PBE+D4 predicts that CsCl-type LiF (pressurized to 6 GPa) has a relative enthalpy (rocksalt structure taken as zero) of 289.3 meV per atom.